Computed values

1. Ta2NbGe6 (C222): r2SCAN+rVV10 (remark: doubtful: it includes the strain energy of another functional's geometry) energy of mixing ΔE_mix (reference states: TaGe2 and NbGe2, both in space group P6222) -0.669 meV per atom